DFT results

formula & space group & system & functional & remark & result \\
\hline
SrRh2O6 & P-31m & - & TM & - & spin polarization near the Fermi level 25.48 %; largest on-site spin moment 0.513 μ_B \\
zinc aluminum selenide & R3̄m, rhombohedral & - & r2SCAN+D3(BJ) & doubtful: two programs disagree under rev-vdW-DF2 & c-axis lattice parameter 38.34 Å \\
In₃YC₃ & P6₃/mmc, hexagonal & - & GGA-PBEsol & - & theoretical density 6.963 g cm⁻³; mean nearest-neighbour distance 2.304 Å; lattice parameter a 3.703 Å; c-axis lattice parameter 18.85 Å; avg. NN distance at the Y site (6 neighbors) 2.576 Å \\
NiPtCoSi₆ & P3m1, trigonal & - & GGA-PBEsol & - & volume 13.7 Å³ per atom \\
1T-NiLi₂O₂ & - & parallel (FM) spin order & HSE & - & calculated band gap 4.93 eV \\
Mn₂NiFeO₆ & R3, rhombohedral & in the FeNiTi₂O₆ lattice & r²SCAN & - & near-Fermi-level density of states (DOS, window half-width ≈ 0.2 eV) 0.290 states/eV per atom; spin polarization near the Fermi level 4.46 %; largest on-site spin moment 3.795 μ_B \\
L12 Cu3Ag & Pm-3m & - & BLYP & - & calculated band gap 0.00 eV \\
GaB2As3 & P63mc & +1% biaxial strain in the (0001) plane, other dimensions held & r²SCAN & - & E_strain 2.646 meV per atom; average in-plane normal stress (+ tensile, − compressive) 2.561 GPa \\
NbNaTe₂ & P6̄m2, hexagonal & - & HSE & - & calculated Eg (direct) 1.213 eV; hole eff. mass (directional harmonic avg.) 0.442 m_0 \\
barium manganese tungstate & C2/m, monoclinic & in the Sr₂MnWO₆ lattice & r²SCAN & - & total magnetic moment per atom 0.50 μB/atom \\
EuFCl & P4/nmm, tetragonal & [001] axis strained uniaxially by +2% & HSE & - & largest on-site spin moment 6.726 μ_B \\
carbon diselenide & P4₂/mnm, tetragonal & - & r2SCAN+rVV10 & - & formation energy per atom 0.70 eV/atom \\
Rh₂CoFe₅ & P4/mmm, tetragonal & - & GGA-PBEsol & - & formation energy per atom 0.02 eV/atom \\
SrZrN2 & I-42d & - & r2SCANh & - & calculated Eg (direct) 3.478 eV \\
GaNb₂ & I4/mmm, tetragonal & in the Nb₂Sn lattice & GGA-PBEsol & doubtful: differences from other cells or methods may come from unequal k-meshes, smearings or other settings & elastic stiffness coefficient c44 40.73 GPa \\
Fe2AuPdNi4 & P4/mmm & - & SevenNet-0 (machine-learned potential) & - & wavenumber of the lowest-lying optical phonon at the Brillouin zone centre (negative if imaginary) 65.28 cm^-1 \\